Simulation summary

Within hybrid DFT (HSE06), Mo substituting for Sr in infinite-layer SrCuO2 (P4/mmm) (1 in 8) (remark: doubtful) is found to have a total spin moment ms of the cell of 2.043 μB.
An Au_Ca center in rock-salt quicklime (Fm-3m, #225) (1 in 16) was studied in DFT (LDA), where its total spin moment ms of the cell equals 0.999 μB and its maximum spin magnetic moment on a single atom equals 0.398 μB.
A V_Mg^{0} center (next to 3 S and 1 Se) in Mg2Cd2S3Se (R3m, #160) (32-atom cell) was studied in AK13 (remark: doubtful: the moment doesn't fit the electron count, so bands are partly filled on this k-mesh), where its total spin moment ms of the cell equals 1.566 μB and its maximum spin magnetic moment on a single atom equals 0.298 μB.
Within r²SCAN+D3(BJ)-ATM, a Si_Bi center in LaBiAl2O6 (Imm2, #44) (1 in 4) is found to have a total spin moment ms of the cell of 1 μB.
A Mn_Ca^{0} center in Ca2MnWN4 (Pmn21, #31) (32-atom cell) was studied in EV93, where its total spin moment ms of the cell equals 5.001 μB and its maximum spin magnetic moment on a single atom equals 4.259 μB.
Within r²SCAN+rVV10, an As_S center (next to 2 La, 3 Tl and 1 Y) in LaYTl2S4 (P2/m, #10) (1 in 16) is found to have a total spin moment ms of the cell of 1 μB and a maximum spin magnetic moment on a single atom of 0.347 μB.
Within DFT (r2SCAN), a P_Se center (site 2 of 3) in La3MnGaSe7 (P63, #173) (1 in 28) (remark: not the ground state) is found to have a total spin moment ms of the cell of 19 μB and a maximum spin magnetic moment on a single atom of 4.438 μB.
A V_Sb^{0} center (site 1 of 3) in In4Ga3Sb7 (R3, #146) (28-atom cell) was studied in DFT-PBEsol (remark: doubtful), where its total spin moment ms of the cell equals 0.215 μB and its maximum spin magnetic moment on a single atom equals 0.027 μB.